Calculated properties

harmonic transition-state theory on optB88-vdW//rev-vdW-DF2 run on reaction Mo(N(CH3)2)2* + H* → Mo(N(CH3)2)* + HN(CH3)2* on Mo(110) (remark: the same calculation in rev-vdW-DF2 missed its lab check on barriers; the saddle is only one stage's, and another may be higher; DFT didn't follow the whole path) finished: log10 of the forward rate constant in s⁻¹ at 200 °C, per site at unit coverages = -6.2, log10 of the forward rate constant in s⁻¹ at 300 °C, per site at unit coverages = -2.8, log10 of the forward rate constant in s⁻¹ at 400 °C, per site at unit coverages = -0.4, 300 °C reverse rate constant per site at unit coverages, log10(k/s⁻¹) = 9.2
harmonic transition-state theory on rev-vdW-DF2 run on dissociation of adsorbed CH₂CNCH into adsorbed CH₂CNC and H on Ir(111) (remark: this method missed its lab check on barriers) finished: lg(k_fwd/s⁻¹) at 200 °C = 7.1, lg(k_fwd/s⁻¹) at 300 °C = 8.1, lg(k_fwd/s⁻¹) at 400 °C = 8.8, 300 °C reverse rate constant per site at unit coverages, log10(k/s⁻¹) = 8.4
harmonic transition-state theory on optB88-vdW//rev-vdW-DF2 run on decomposition of chemisorbed or physisorbed SiH₃CH₂CHCH₂ to surface-bound SiH₂CH₂CHCH₂ and H on Ni/Si-terminated NiSi(111) (remark: the same calculation in rev-vdW-DF2 missed its lab check on barriers) finished: lg(k_fwd/s⁻¹) at 200 °C = 8.5, lg(k_fwd/s⁻¹) at 300 °C = 9.0, lg(k_fwd/s⁻¹) at 400 °C = 9.4, 300 °C reverse rate constant per site at unit coverages, log10(k/s⁻¹) = 2.2, reactive sticking coefficient at 300 °C (log10) = 0.0
harmonic transition-state theory on RPBE//rev-vdW-DF2 run on *Al(C₂H₅)₃F + *IrF₅ → *Al(C₂H₅)₂F + *Ir(C₂H₅)F₅ on the mixed Al/Ir-terminated IrAl(110) surface (remark: a bond is so stretched that an adsorbate may be little more than its pieces; a lower path, on which other bonds change too, may exist; a lower minimum lies just before the saddle; only an estimate, as no saddle converged; further bonds break past the saddle) finished: log10 of the forward rate constant in s⁻¹ at 200 °C, per site at unit coverages = -11.6, log10 of the forward rate constant in s⁻¹ at 300 °C, per site at unit coverages = -7.1, log10 of the forward rate constant in s⁻¹ at 400 °C, per site at unit coverages = -3.9
harmonic transition-state theory on RPBE//rev-vdW-DF2 run on the reaction W(CH3)* + H* → W* + CH4* on Si-terminated tetragonal WSi2(112) (remark: probably too high; only an estimate, as no saddle converged) finished: log10 of the forward rate constant in s⁻¹ at 200 °C, per site at unit coverages = -0.2, log10 of the forward rate constant in s⁻¹ at 300 °C, per site at unit coverages = 2.3, log10 of the forward rate constant in s⁻¹ at 400 °C, per site at unit coverages = 4.0, 300 °C reverse rate constant per site at unit coverages, log10(k/s⁻¹) = 8.5
harmonic transition-state theory on rev-vdW-DF2 run on AlH(acac)* → AlH* + acac* on Ru(0001), acac: acetylacetonate (remark: this method missed its lab check on barriers) finished: lg(k_fwd/s⁻¹) at 200 °C = -0.7, lg(k_fwd/s⁻¹) at 300 °C = 1.4, lg(k_fwd/s⁻¹) at 400 °C = 3.0, 300 °C reverse rate constant per site at unit coverages, log10(k/s⁻¹) = 10.4
harmonic transition-state theory on optB88-vdW//rev-vdW-DF2 run on surface reaction CHCHC_ads → CHC_ads + CH_ads on Rh(111) with a N precoverage of 4.0 × 10¹⁴ atoms/cm², A = 1.01 nm² (remark: the same calculation in rev-vdW-DF2 missed its lab check on clean surfaces' barriers) finished: lg(k_fwd/s⁻¹) at 200 °C = 0.8, lg(k_fwd/s⁻¹) at 300 °C = 3.0, lg(k_fwd/s⁻¹) at 400 °C = 4.6, 300 °C reverse rate constant per site at unit coverages, log10(k/s⁻¹) = 4.5
harmonic transition-state theory on rev-vdW-DF2 run on surface reaction Al(CH₃)₃Cl* + Ti(CH₃)Cl₂* → Ti(CH₃)₂Cl₂* + Al(CH₃)₂Cl* on the Al-terminated γ-TiAl(110) surface (remark: this method missed its lab check on barriers; the saddle is only one stage's, and another may be higher; DFT didn't follow the whole path) finished: log10 of the forward rate constant in s⁻¹ at 200 °C, per site at unit coverages = 10.3, log10 of the forward rate constant in s⁻¹ at 300 °C, per site at unit coverages = 10.7, log10 of the forward rate constant in s⁻¹ at 400 °C, per site at unit coverages = 10.9, 300 °C reverse rate constant per site at unit coverages, log10(k/s⁻¹) = 4.4
harmonic transition-state theory on r2SCAN+rVV10//rev-vdW-DF2 run on decomposition of chemisorbed or physisorbed TiHCl to surface-bound TiH and Cl on N/Ti-terminated TiN(100) (remark: the same calculation in rev-vdW-DF2 missed its lab check on barriers) finished: lg(k_fwd/s⁻¹) at 200 °C = -4.9, lg(k_fwd/s⁻¹) at 300 °C = -1.8, lg(k_fwd/s⁻¹) at 400 °C = 0.4, 300 °C reverse rate constant per site at unit coverages, log10(k/s⁻¹) = 10.3
harmonic transition-state theory on r2SCAN+rVV10//rev-vdW-DF2 run on reaction SiCl* → Cl* + Si* on Si/Ti-terminated C54-TiSi2(131) (axes a < b < c) (remark: the same calculation in rev-vdW-DF2 missed its lab check on barriers; the saddle is mainly another motion than the bond's breaking) finished: lg(k_fwd/s⁻¹) at 200 °C = 12.0, lg(k_fwd/s⁻¹) at 300 °C = 12.0, lg(k_fwd/s⁻¹) at 400 °C = 12.0, 300 °C reverse rate constant per site at unit coverages, log10(k/s⁻¹) = 3.3
harmonic transition-state theory on r2SCAN+rVV10//rev-vdW-DF2 run on bond scission of adsorbed CH₂NH₂ that gives CH₂* and NH₂* on Si-terminated MoSi₂(112) with the tetragonal crystal structure (remark: the same calculation in rev-vdW-DF2 missed its lab check on barriers) finished: lg(k_fwd/s⁻¹) at 200 °C = 2.6, lg(k_fwd/s⁻¹) at 300 °C = 4.4, lg(k_fwd/s⁻¹) at 400 °C = 5.7, 300 °C reverse rate constant per site at unit coverages, log10(k/s⁻¹) = -5.3
harmonic transition-state theory on r2SCAN+rVV10//rev-vdW-DF2 run on reaction AlH(acac)* → Al(acac)* + H* on Al/Sc-terminated Al3Sc(111), acac: acetylacetonate (remark: the same calculation in rev-vdW-DF2 missed its lab check on barriers) finished: lg(k_fwd/s⁻¹) at 200 °C = 9.3, lg(k_fwd/s⁻¹) at 300 °C = 9.8, lg(k_fwd/s⁻¹) at 400 °C = 10.2, 300 °C reverse rate constant per site at unit coverages, log10(k/s⁻¹) = 9.2
harmonic transition-state theory on RPBE//rev-vdW-DF2 run on step with initial state CN* and final state C* + N* on Co (0001) finished: lg(k_fwd/s⁻¹) at 200 °C = -8.4, lg(k_fwd/s⁻¹) at 300 °C = -4.7, lg(k_fwd/s⁻¹) at 400 °C = -2.1, 300 °C reverse rate constant per site at unit coverages, log10(k/s⁻¹) = 0.7
harmonic transition-state theory on rev-vdW-DF2 run on SiH₂Cl₂(a) → SiHCl₂(a) + H(a) on the Si-terminated (111) face of NiSi₂ (remark: this method missed its lab check on barriers) finished: lg(k_fwd/s⁻¹) at 200 °C = 7.4, lg(k_fwd/s⁻¹) at 300 °C = 8.2, lg(k_fwd/s⁻¹) at 400 °C = 8.8, 300 °C reverse rate constant per site at unit coverages, log10(k/s⁻¹) = 2.2, reactive sticking coefficient at 300 °C (log10) = -4.7
harmonic transition-state theory on r2SCAN+rVV10//rev-vdW-DF2 run on the reaction chd* → cyclo[CH2CHCHCHCHCH]* + H* on Ru/Si-terminated CsCl-type RuSi(110), chd: 1,3-cyclohexadiene (remark: the same calculation in rev-vdW-DF2 missed its lab check on barriers) finished: lg(k_fwd/s⁻¹) at 200 °C = 4.8, lg(k_fwd/s⁻¹) at 300 °C = 6.3, lg(k_fwd/s⁻¹) at 400 °C = 7.3, 300 °C reverse rate constant per site at unit coverages, log10(k/s⁻¹) = 6.7, reactive sticking coefficient at 300 °C (log10) = 0.0
harmonic transition-state theory on optB88-vdW//rev-vdW-DF2 run on reaction Ta((CH3)3CNH)N* → Ta((CH3)3CN)N* + H* on N-terminated ε-TaN(10-11) (remark: the same calculation in rev-vdW-DF2 missed its lab check on barriers; the barrier may be too low, as DFT didn't follow the whole path) finished: lg(k_fwd/s⁻¹) at 200 °C = 5.1, lg(k_fwd/s⁻¹) at 300 °C = 6.7, lg(k_fwd/s⁻¹) at 400 °C = 7.8, 300 °C reverse rate constant per site at unit coverages, log10(k/s⁻¹) = -1.7